1. defect chalcopyrite cobalt thiogallate: HISS largest local spin magnetic moment μ_spin 2.637 Bohr magnetons
2. CoO6Pt3 (Cmmm, #65), at 2 GPa: HSE06 (remark: not the ground state) largest local spin magnetic moment μ_spin 2.739 Bohr magnetons
3. Ba3Mn2O8 (R-3m): LDA+U largest local spin magnetic moment μ_spin 1.746 Bohr magnetons
4. Cl5CrK2O (Cm, #8): PBEsol largest local spin magnetic moment μ_spin 0.851 Bohr magnetons
5. CaCoF6 (R-3m, #166): mBEEF largest local spin magnetic moment μ_spin 3.392 Bohr magnetons
6. AgEuFSe (P4/nmm, #129), +3% uniaxial strain along [110], other dimensions held: HSE06 largest local spin magnetic moment μ_spin 6.882 Bohr magnetons, E_strain 4.859 meV atom⁻¹, uniaxial stress (tension positive) 2.439 GPa
7. CuIO6Sr (P312, #149), +1.5% uniaxial strain along [1-100], other dimensions held: r2SCAN largest local spin magnetic moment μ_spin 1.010 Bohr magnetons
8. I6Pb2V (C2/m, #12): LDA largest local spin magnetic moment μ_spin 2.553 Bohr magnetons